First-principles data

Compound, Space group, Case, Theory, Result
ZrTe2, -, "freestanding sheet, uniaxially strained by -0.5% along a shortest lattice vector", GGA-PBE, mean distance to the nearest neighbour 2.909 Å; height between the outermost atoms 3.616 Å; shortest distance from Te to its first shell of neighbours 2.909 Å; longest distance from Te to its first shell of neighbours 2.912 Å; transverse strain in the plane 0.072 %
monoclinic ZrS2, "P21/c, No. 14", "+1.6% equibiaxial strain in (010), other strain components zero", GGA-PBEsol, mean distance to the nearest neighbour 2.525 Å; shortest distance from S to its first shell of neighbours 2.472 Å; longest distance from S to its first shell of neighbours 2.692 Å
cubic Cr4GeS8, "F-43m, No. 216", in the unit cell of V4GeS8, GGA-PBE, mean distance to the nearest neighbour 2.307 Å; mean distance from the Cr site to its 9 nearest neighbours 2.647 Å
monoclinic Sn3TaSe8, "P2/m, No. 10", "+1% equibiaxial strain in (010), other strain components zero", r²SCAN+D3(BJ), mean distance to the nearest neighbour 2.653 Å; shortest distance from Sn to its first shell of neighbours 2.689 Å; longest distance from Sn to its first shell of neighbours 2.789 Å
rhombohedral GeSb2Te4, "R-3m, No. 166", "+1% equibiaxial strain in (0001), other strain components zero", GGA-PBEsol, mean distance to the nearest neighbour 2.998 Å; shortest distance from Te to its first shell of neighbours 2.954 Å; longest distance from Te to its first shell of neighbours 3.266 Å
monoclinic In2SrBaAs2, "Pm, No. 6", in the unit cell of BaSrAl2As2, GGA-PBEsol, mean distance to the nearest neighbour 2.788 Å; mean distance from the In site to its 3 nearest neighbours 2.706 Å
monoclinic Sn2PbBaO6, "Pm, No. 6", in the unit cell of BaPbTi2O6, GGA-PBEsol, mean distance to the nearest neighbour 2.115 Å; mean distance from the Sn site to its 6 nearest neighbours 1.991 Å
orthorhombic Ta2CS, "Amm2, No. 38", "+2.4% equibiaxial strain in (001), other strain components zero", GGA-PBEsol, mean distance to the nearest neighbour 2.196 Å; shortest distance from C to its first shell of neighbours 2.015 Å; longest distance from C to its first shell of neighbours 2.326 Å